Q: What does DFT (PBEsol) give for a (101) thin film of AuBi2Y (approximately 8 Å in thickness, {112}-oriented in the parent tetragonal frame, phosphorus in place of the outermost bismuth)?
A: The E_vac − E_F is 4.20 eV.

Task: estimate the HSE06 hybrid DFT result for a CaGaNi2(10-10) slab in P63/mmc, #194 (10.6 Å thick film).
Answer: E_vac − E_F 3.27 eV